{"compound": "CrAl₇", "space_group": "#225", "system": "neutral helium at an interstitial site (Heᵢ), Al-rich environment, 32 atoms per supercell", "method": "PBEsol", "formation enthalpy [eV]": 2.62}
{"compound": "Sn₄S₃Se₄Te", "space_group": "#6", "system": "neutral tin-on-sulfur antisite (SnS) (site 3 of 3), relative to the pure elements, supercell of 24 atoms", "method": "LDA", "formation enthalpy [eV]": 1.37}
{"compound": "Zr₂V₃W", "space_group": "#166", "system": "neutral missing vanadium atom (Va_V), relative to the pure elements, supercell of 24 atoms", "method": "PBEsol", "formation enthalpy [eV]": 2.68}
{"compound": "Mg₄Zn₃O₇", "space_group": "#146", "system": "neutral missing oxygen atom (VO) (site 1 of 3), relative to the pure elements, supercell of 28 atoms", "method": "MACE-MPA-0 (machine-learned potential)", "formation enthalpy [eV]": 5.96}
{"compound": "Ga₆As₅Sb", "space_group": "#156", "system": "neutral missing gallium atom (VGa) (site 2 of 6), relative to the pure elements, supercell of 36 atoms", "method": "LDA", "remark": "doubtful: it includes the strain energy of another functional's geometry", "formation enthalpy [eV]": 3.22}
{"compound": "IrWO₅", "space_group": "#38", "system": "neutral tungsten-on-iridium antisite (WIr), relative to the pure elements, supercell of 28 atoms", "method": "MS0", "remark": "doubtful: it includes the strain energy of another functional's geometry", "formation enthalpy [eV]": -5.26}
{"compound": "RuNi₈", "space_group": "#139", "system": "neutral ruthenium-on-nickel antisite (RuNi) (next to 11 Ni and 1 Ru), Ni-rich environment, 27 atoms per supercell", "method": "MACE-MPA-0 (machine-learned potential)", "formation enthalpy [eV]": -0.01}
{"compound": "Cs2AgAs", "space_group": "Cmcm", "system": "neutral Cs-on-Ag antisite, 32-atom cell, from the pure elements", "method": "r2SCAN+D4", "formation enthalpy [eV]": 1.45}
{"compound": "IrPd₃In₄", "space_group": "#123", "system": "neutral palladium-on-indium antisite (PdIn) (next to 6 In, 4 Ir and 4 Pd), relative to the pure elements, supercell of 32 atoms", "method": "PBEsol", "formation enthalpy [eV]": 0.47}
{"compound": "Pt₃AuZn₂", "space_group": "#123", "system": "neutral missing platinum atom (VPt) (next to 4 Pt and 8 Zn), relative to the pure elements, supercell of 24 atoms", "method": "r2SCAN", "formation enthalpy [eV]": 1.15}
{"compound": "BaAgZn₂", "space_group": "#166", "system": "neutral boron at an interstitial site (Bᵢ), relative to the pure elements, supercell of 32 atoms", "method": "PBEsol", "formation enthalpy [eV]": 1.74}
{"compound": "In₂Al₂P₃As", "space_group": "#35", "system": "neutral aluminum-on-indium antisite (AlIn), relative to the pure elements, supercell of 32 atoms", "method": "LDA", "remark": "doubtful: it includes the strain energy of another functional's geometry", "formation enthalpy [eV]": -0.62}
{"compound": "Y₄PdGa₁₂", "space_group": "#229", "system": "neutral nitrogen at an interstitial site (Nᵢ), relative to the pure elements, supercell of 34 atoms", "method": "SevenNet-l3i5 (machine-learned potential)", "formation enthalpy [eV]": -0.20}
{"compound": "V5GaGe2", "space_group": "C2/c", "system": "neutral Ge-on-Ga antisite, 32-atom cell, from the pure elements", "method": "rev-vdW-DF2", "remark": "doubtful: it includes the strain energy of another functional's geometry", "formation enthalpy [eV]": -0.25}
{"compound": "Sc₃Ge₄", "space_group": "#63", "system": "neutral missing germanium atom (VGe) (next to 3 Ge and 6 Sc), Sc-rich environment, 42 atoms per supercell", "method": "r2SCAN+rVV10", "formation enthalpy [eV]": 0.08}
{"compound": "Pd₄Zn₂GaSn", "space_group": "#123", "system": "neutral palladium-on-zinc antisite (PdZn) (14-fold site), relative to the pure elements, supercell of 32 atoms", "method": "HSE06", "remark": "doubtful: it includes the strain energy of another functional's geometry", "formation enthalpy [eV]": -0.49}
{"compound": "Ta₃MoSi₂", "space_group": "#42", "system": "neutral silicon-on-molybdenum antisite (SiMo), relative to the pure elements, supercell of 36 atoms", "method": "PET-OMat-S (machine-learned potential)", "formation enthalpy [eV]": 1.83}
{"compound": "ScInAlN₃", "space_group": "#10", "system": "neutral missing indium atom (VIn) (site 2 of 2), relative to the pure elements, supercell of 48 atoms", "method": "r2SCAN", "formation enthalpy [eV]": 4.79}
{"compound": "SnGe₂SiSe₈", "space_group": "#81", "system": "neutral missing silicon atom (VSi), relative to the pure elements, supercell of 48 atoms", "method": "PBEsol", "formation enthalpy [eV]": 3.20}
{"compound": "Mg2Cd2Zn3O7", "space_group": "R3m", "system": "neutral Zn-on-Mg antisite (site 2 of 2), 42-atom cell, from the pure elements", "method": "PET-OMat-S (machine-learned potential)", "formation enthalpy [eV]": 2.30}
{"compound": "TiSi₃TaC₅", "space_group": "#156", "system": "neutral missing carbon atom (VC) (site 1 of 5), relative to the pure elements, supercell of 40 atoms", "method": "r2SCAN", "formation enthalpy [eV]": 1.30}
{"compound": "Hf₃TaSe₈", "space_group": "#164", "system": "neutral missing hafnium atom (VHf) (site 2 of 2), relative to the pure elements, supercell of 36 atoms", "method": "LDA", "remark": "doubtful: it includes the strain energy of another functional's geometry", "formation enthalpy [eV]": 7.39}
{"compound": "Sr₂CaLaIr", "space_group": "#123", "system": "neutral missing strontium atom (VSr), relative to the pure elements, supercell of 30 atoms", "method": "PBEsol", "formation enthalpy [eV]": 1.20}
{"compound": "Zr6CoAs2", "space_group": "P31m", "system": "neutral B interstitial, 27-atom cell, from the pure elements", "method": "optB86b-vdW", "remark": "doubtful: it includes the strain energy of another functional's geometry", "formation enthalpy [eV]": 0.00}
{"compound": "Zr₂Sn₃S₅Se₅", "space_group": "#156", "system": "neutral missing zirconium atom (VZr) (next to 6 S), relative to the pure elements, supercell of 45 atoms", "method": "rVV10", "formation enthalpy [eV]": 7.68}
{"compound": "TiMoS2Te2", "space_group": "P-6m2", "system": "neutral Te-on-Ti antisite, 24-atom cell, from the pure elements", "method": "LDA", "remark": "doubtful: it includes the strain energy of another functional's geometry", "formation enthalpy [eV]": 3.97}
{"compound": "TaWMoSe₆", "space_group": "#8", "system": "neutral missing selenium atom (VSe) (site 4 of 6), relative to the pure elements, supercell of 27 atoms", "method": "rVV10", "formation enthalpy [eV]": 2.86}
{"compound": "KLaSiSe₄", "space_group": "#4", "system": "neutral missing lanthanum atom (VLa), relative to the pure elements, supercell of 28 atoms", "method": "r2SCAN", "formation enthalpy [eV]": 8.46}
{"compound": "Ba7Bi3O2", "space_group": "I4/mmm", "system": "neutral O vacancy, 24-atom cell, from the pure elements", "method": "PBEsol", "formation enthalpy [eV]": 6.32}
{"compound": "B₆P₃AsSb₂", "space_group": "#8", "system": "neutral arsenic-on-boron antisite (AsB) (next to 1 P), relative to the pure elements, supercell of 36 atoms", "method": "rev-vdW-DF2", "remark": "doubtful: it includes the strain energy of another functional's geometry", "formation enthalpy [eV]": 3.46}
{"compound": "MgPd₄As₂", "space_group": "#1", "system": "neutral missing magnesium atom (VMg) (12-fold site), relative to the pure elements, supercell of 28 atoms", "method": "HSE06", "remark": "doubtful: it includes the strain energy of another functional's geometry", "formation enthalpy [eV]": 1.87}
{"compound": "rubidium calcium trichloride (RbCaCl₃)", "space_group": "#161", "system": "neutral missing calcium atom (VCa), relative to the pure elements, supercell of 40 atoms", "method": "HSE06", "remark": "doubtful: it includes the strain energy of another functional's geometry", "formation enthalpy [eV]": 11.26}